Computed values

GaAlN2 (space group R3m), (11-20) surface, 9.4 Å film; PBEsol; surface formation energy 2.2 J/m^2
MgHf2O5(001) surface (space group Cmcm), d_slab = 15.5 Å; rSCAN (remark: doubtful: it includes the strain energy of another functional's geometry); surface formation energy 1.9 J/m^2
NiFe(001) surface (space group Cccm), d_slab = 8.7 Å; EAM (force field); surface formation energy 1.8 J/m^2
Ag2CuAl (space group P3m1), (11-20) surface, 7.1 Å film; PBEsol; surface formation energy 1.2 J/m^2
In3AsSb2(11-20) surface (space group P3m1), d_slab = 9.0 Å; LDA (remark: doubtful: it includes the strain energy of another functional's geometry); surface formation energy 0.5 J/m^2
Mn2Fe2Co(010) surface (space group Cm), d_slab = 3.6 Å; PBEsol (remark: doubtful); surface formation energy 3.2 J/m^2
TiO2-II (space group Pbcn), (001) surface, 9.8 Å film; LDA (remark: doubtful: it includes the strain energy of another functional's geometry); surface formation energy 1.4 J/m^2 [experiment: TiO2 (rutile, P42/mnm): mean surface energy 2.2 J/m² (anhydrous surface)]
LiLa2RuO6 (space group P21/c), (010) surface, 11.6 Å film; optB88-vdW (remark: not the ground state; doubtful: it includes the strain energy of another functional's geometry); surface formation energy 1.5 J/m^2
lautite (CuAsS), (010) slab, d_slab = 7.5 Å; PET-OMAD-S (machine-learned potential); surface formation energy 0.5 J/m^2
SnPbSTe (space group R3m), (11-20) surface, 6.6 Å film; r2SCAN; surface formation energy 0.4 J/m^2
SrYCoO4(100) surface (space group I4mm), d_slab = 5.5 Å; r²SCAN+rVV10 (remark: doubtful: it includes the strain energy of another functional's geometry); surface formation energy 1.8 J/m^2
beta-tellurium trioxide(11-20) surface, d_slab = 5.1 Å; PBE+D4 (remark: doubtful: it includes the strain energy of another functional's geometry); surface formation energy 1.1 J/m^2
TaNbAsP (space group Imm2), (010) surface, 6.8 Å film; PBEsol; surface formation energy 2.7 J/m^2
SrCuSb(11-20) surface (space group P63/mmc), d_slab = 8.9 Å; MACE-MPA-0 (machine-learned potential); surface formation energy 0.8 J/m^2
FePtNi2(110) surface (space group Imma), d_slab = 6.3 Å; PBEsol; surface formation energy 2.1 J/m^2
BaNi2As2(110) surface (space group C2/m), d_slab = 11.8 Å; PBEsol (remark: doubtful: it includes the strain energy of another functional's geometry); surface formation energy 0.8 J/m^2
ZrPtSi2(010) surface (space group Pmc21), d_slab = 13.8 Å; PET-OMat-S (machine-learned potential); surface formation energy 2.1 J/m^2
NaCd(010) surface (space group Pmmn), d_slab = 13.1 Å; PBEsol; surface formation energy 0.3 J/m^2
scandium(III) selenide (Sc2Se3) (space group Pnma), (010) slab, d_slab = 7.6 Å; SevenNet-l3i5 (machine-learned potential); surface formation energy 0.2 J/m^2
GaAlBAs3 (space group P3m1), (11-20) surface, 9.6 Å film; PET-OMat-S (machine-learned potential); surface formation energy 0.4 J/m^2
Sn4Ge3(001) surface (space group C2/m), d_slab = 18.4 Å; r2SCAN (remark: doubtful: it includes the strain energy of another functional's geometry); surface formation energy 0.2 J/m^2
sodium bismuth sulfide (NaBiS2) (space group R-3m), (11-20) slab, d_slab = 4.0 Å; PBE (remark: doubtful: it includes the strain energy of another functional's geometry); surface formation energy 0.2 J/m^2
wurtzite gallium phosphide(11-20) surface, d_slab = 9.6 Å; PBEsol; surface formation energy 0.8 J/m^2 [experiment: GaP (zinc-blende, F-43m): surface energy 1.9 J/m² ((110) face)]
CrF2 (space group P21/c), (001) surface, 9.4 Å film; PBE; surface formation energy 0.9 J/m^2